optB88-vdW//r2SCAN+rVV10 gives (cyclopentadienyl)tris(dimethylamido)hafnium adsorbed on a full inhibitor layer of 1-octanethiol (bound by OctSH + OH* → C8H17S* + H2O; 4.2 per nm²) on amorphous HfO2 film surface with an areal OH density of 6.7/nm² (1.19 nm² supercell) (remark: not checked against measurements; one patch of a glass that a learned potential made) an E_ads of the molecule (negative = bound) of -0.98 eV.